Simulation summary

trigonal Cs3H2F (space group P-3m1) | evGW0@r2SCAN | calculated minimum direct energy gap: 5.657 eV | 50th-percentile optical transition energy: 14.07 eV
Mg2Ir2Ga3 (space group C2/m) | r2SCAN meta-GGA | DOS within ~0.2 eV of E_F: 0.357 states/eV per atom